Relaxed structures from a DFT study of the reaction NH3 → NH2* + H* (dissociative adsorption) on bare anatase TiO2(101)

They can include metastable forms, forms that only their symmetry keeps from distorting, and reference structures, such as a clean host or a free molecule. Many lattices were held, and may come from another functional. Learned potentials proposed many of the starting structures, and made any amorphous part.

A slab (3 H, 1 N, 96 O and 48 Ti atoms), relaxed in r2SCAN+rVV10 with the first 36 atoms held:
148
Lattice="11.3252 0 0 0 10.2475 0 0 0 27.5" pbc="T T F"
O 3.773 1.525 6
O 7.548 1.525 6
O 11.323 1.525 6
O 1.885 6.649 6
O 5.661 6.649 6
O 9.436 6.649 6
O 1.886 3.627 6.66
O 5.661 3.627 6.66
O 9.436 3.627 6.66
O 3.773 8.751 6.66
O 7.548 8.751 6.66
O 11.323 8.751 6.66
Ti 3.774 3.12 6.878
Ti 7.549 3.12 6.878
Ti 11.324 3.12 6.878
Ti 1.886 8.243 6.878
Ti 5.661 8.243 6.878
Ti 9.436 8.243 6.878
Ti 3.773 0.345 7.408
Ti 7.548 0.345 7.408
Ti 11.323 0.345 7.408
O 3.773 5.083 7.402
O 7.548 5.083 7.402
O 11.323 5.083 7.402
Ti 1.885 5.469 7.408
Ti 5.66 5.469 7.408
Ti 9.435 5.469 7.408
O 1.886 10.207 7.402
O 5.661 10.207 7.402
O 9.436 10.207 7.402
O 3.773 2.171 8.378
O 7.549 2.171 8.378
O 11.324 2.171 8.378
O 1.886 7.295 8.378
O 5.661 7.295 8.378
O 9.436 7.295 8.378
O 7.548 10.167 9.447
O 1.886 5.034 9.467
O 5.659 5.04 9.452
O 9.439 5.039 9.451
O 3.773 10.168 9.453
O 11.323 10.169 9.453
Ti 3.775 1.672 10.321
Ti 7.549 1.674 10.32
Ti 11.324 1.673 10.321
Ti 1.886 6.773 10.307
Ti 5.659 6.796 10.321
Ti 9.437 6.796 10.321
O 1.886 2.073 10.376
O 5.661 2.073 10.372
O 9.437 2.073 10.372
O 0.001 7.192 10.373
O 3.77 7.192 10.372
O 7.548 7.194 10.367
O 7.549 3.566 10.95
O 1.886 8.69 10.936
O 5.659 8.69 10.937
O 9.437 8.69 10.937
O 0 3.564 10.956
O 3.773 3.564 10.956
Ti 1.887 3.931 11.044
Ti 5.661 3.954 10.995
Ti 9.437 3.954 10.994
Ti 0.005 9.072 10.99
Ti 3.765 9.072 10.991
Ti 7.548 9.073 10.984
O 0.011 0.618 11.849
O 3.762 0.617 11.848
O 7.549 0.61 11.838
O 5.66 5.739 11.842
O 9.432 5.737 11.841
O 1.885 5.734 11.852
O 7.548 8.658 12.949
O 1.888 3.527 13.018
O 5.652 3.54 12.963
O 9.45 3.537 12.964
O 3.773 8.665 12.955
O 11.323 8.667 12.952
Ti 3.777 0.205 13.806
Ti 7.549 0.199 13.801
Ti 11.322 0.208 13.804
Ti 1.884 5.293 13.773
Ti 5.658 5.325 13.813
Ti 9.435 5.325 13.812
O 1.887 0.597 13.906
O 5.658 0.585 13.863
O 9.441 0.588 13.861
O 0 5.705 13.851
O 3.766 5.701 13.86
O 7.547 5.703 13.858
O 7.549 2.085 14.396
O 1.884 7.208 14.416
O 5.658 7.202 14.426
O 9.435 7.202 14.424
O 3.778 2.074 14.475
O 11.324 2.069 14.495
Ti 5.665 2.484 14.488
Ti 9.434 2.483 14.489
Ti 0.009 7.592 14.466
Ti 3.759 7.593 14.473
Ti 7.546 7.603 14.474
Ti 1.891 2.425 14.655
O 0.006 9.352 15.337
O 3.761 9.352 15.341
O 7.548 9.356 15.334
O 5.653 4.246 15.353
O 9.444 4.246 15.355
O 1.867 4.285 15.392
O 5.728 2.012 16.423
O 9.355 2.01 16.426
O 3.764 7.113 16.419
O 7.546 7.103 16.426
O 11.321 7.112 16.413
O 1.925 2.081 16.567
Ti 1.881 3.852 17.269
Ti 11.281 8.969 17.337
O 5.677 9.318 17.343
O 9.412 9.321 17.342
Ti 5.65 3.831 17.394
Ti 9.435 3.833 17.394
O 3.764 4.225 17.405
O 7.546 4.217 17.404
O 11.323 4.226 17.413
Ti 7.544 8.923 17.384
Ti 3.809 8.972 17.35
O 1.877 9.371 17.432
Ti 9.402 1.05 17.916
Ti 5.679 1.051 17.915
Ti 0.002 6.198 17.931
Ti 3.76 6.195 17.935
Ti 7.543 6.163 17.93
O 3.837 0.559 18.046
O 11.254 0.555 18.045
O 7.544 0.508 18.188
O 1.88 5.695 18.169
O 5.654 5.671 18.159
O 9.435 5.67 18.162
Ti 1.872 0.849 18.276
O 5.646 2.649 18.798
O 9.456 2.647 18.802
O 3.784 7.805 18.785
O 7.546 7.765 18.804
O 11.308 7.808 18.781
O 1.845 2.755 18.949
H 1.335 2.983 19.732
N 1.878 0.316 20.09
H 1.728 9.59 20.338
H 2.221 0.838 20.886

A slab (3 H, 1 N, 96 O and 48 Ti atoms), relaxed in r2SCAN+rVV10 with the first 36 atoms held:
148
Lattice="11.3252 0 0 0 10.2475 0 0 0 27.5" pbc="T T F"
O 3.773 1.525 6
O 7.548 1.525 6
O 11.323 1.525 6
O 1.886 6.649 6
O 5.661 6.649 6
O 9.436 6.649 6
O 1.886 3.627 6.66
O 5.661 3.627 6.66
O 9.436 3.627 6.66
O 3.773 8.751 6.66
O 7.548 8.751 6.66
O 11.323 8.751 6.66
Ti 3.774 3.12 6.878
Ti 7.549 3.12 6.878
Ti 11.324 3.12 6.878
Ti 1.886 8.243 6.878
Ti 5.661 8.243 6.878
Ti 9.436 8.243 6.878
Ti 3.773 0.345 7.408
Ti 7.548 0.345 7.408
Ti 11.323 0.345 7.408
O 3.773 5.083 7.402
O 7.548 5.083 7.402
O 11.324 5.083 7.402
Ti 1.885 5.469 7.408
Ti 5.66 5.469 7.408
Ti 9.435 5.469 7.408
O 1.886 10.207 7.402
O 5.661 10.207 7.402
O 9.436 10.207 7.402
O 3.774 2.171 8.378
O 7.549 2.171 8.378
O 11.324 2.171 8.378
O 1.886 7.295 8.378
O 5.661 7.295 8.378
O 9.436 7.295 8.378
O 7.549 10.166 9.448
O 1.887 5.034 9.466
O 5.659 5.039 9.452
O 9.438 5.038 9.452
O 3.774 10.167 9.451
O 11.323 10.167 9.451
Ti 3.775 1.673 10.32
Ti 7.549 1.673 10.32
Ti 11.323 1.671 10.32
Ti 1.888 6.771 10.304
Ti 5.66 6.796 10.322
Ti 9.439 6.795 10.322
O 1.887 2.074 10.374
O 5.661 2.072 10.37
O 9.437 2.072 10.371
O 0.002 7.191 10.37
O 3.771 7.191 10.37
O 7.549 7.194 10.367
O 7.549 3.565 10.95
O 1.886 8.689 10.934
O 5.66 8.688 10.939
O 9.438 8.688 10.939
O 3.774 3.563 10.959
O 11.324 3.563 10.958
Ti 1.886 3.928 11.048
Ti 5.661 3.954 10.994
Ti 9.437 3.953 10.994
Ti 0.006 9.071 10.989
Ti 3.764 9.072 10.988
Ti 7.548 9.073 10.984
O 0.013 0.615 11.846
O 3.761 0.615 11.845
O 7.55 0.611 11.839
O 5.662 5.735 11.843
O 9.436 5.735 11.843
O 1.886 5.736 11.851
O 1.887 3.53 13.013
O 5.658 3.533 12.967
O 9.441 3.532 12.967
O 0.001 8.662 12.951
O 3.773 8.662 12.951
O 7.55 8.657 12.952
Ti 3.779 0.202 13.804
Ti 7.548 0.201 13.803
Ti 11.319 0.203 13.804
Ti 1.888 5.293 13.767
Ti 5.663 5.322 13.815
Ti 9.439 5.321 13.816
O 1.887 0.585 13.913
O 5.661 0.59 13.852
O 9.438 0.591 13.852
O 0.002 5.701 13.859
O 3.772 5.701 13.858
O 7.55 5.703 13.857
O 7.549 2.076 14.437
O 1.887 7.21 14.416
O 5.662 7.196 14.429
O 9.438 7.197 14.428
O 3.776 2.07 14.476
O 11.324 2.07 14.475
Ti 5.661 2.482 14.492
Ti 9.434 2.48 14.492
Ti 0.01 7.595 14.47
Ti 3.763 7.593 14.469
Ti 7.55 7.601 14.473
Ti 1.885 2.415 14.66
O 3.795 9.352 15.335
O 7.55 9.357 15.336
O 11.303 9.352 15.335
O 5.662 4.238 15.357
O 9.436 4.239 15.357
O 1.887 4.285 15.387
O 5.684 1.995 16.44
O 9.418 1.995 16.439
O 0.011 7.114 16.42
O 3.763 7.114 16.42
O 7.55 7.11 16.427
O 1.886 2.078 16.558
Ti 1.889 3.852 17.25
O 1.887 9.379 17.324
Ti 5.657 3.831 17.399
Ti 9.444 3.831 17.399
O -0.001 4.233 17.393
O 3.775 4.232 17.394
O 7.549 4.217 17.403
Ti 7.549 8.94 17.38
Ti 3.781 8.964 17.351
Ti 11.317 8.964 17.353
O 5.671 9.341 17.353
O 9.428 9.341 17.352
Ti 5.677 1.047 17.936
Ti 9.423 1.047 17.934
Ti 0.01 6.19 17.932
Ti 3.765 6.191 17.932
Ti 7.55 6.17 17.929
O 3.811 0.528 18.181
O 7.55 0.528 18.184
O 11.287 0.528 18.182
O 1.887 5.682 18.176
O 5.66 5.673 18.164
O 9.44 5.672 18.164
Ti 1.888 0.841 18.342
O 5.651 2.651 18.811
O 9.448 2.652 18.81
O 3.776 7.803 18.785
O 7.55 7.776 18.799
O 11.324 7.803 18.785
O 1.887 2.749 18.914
H 1.892 2.995 19.842
N 1.887 0.173 20.105
H 1.053 10.111 20.589
H 2.72 10.103 20.585
